When CH2CH adsorbed on Ru(10-11) is calculated with rev-vdW-DF2, the closest C(ads)–Ru(surf) contact is 2.04 Å, the closest H(ads)–Ru(surf) contact is 1.93 Å, the maximum C-H bond length within the adsorbate is 1.17 Å and the C-C bond length of the adsorbed species is 1.43 Å.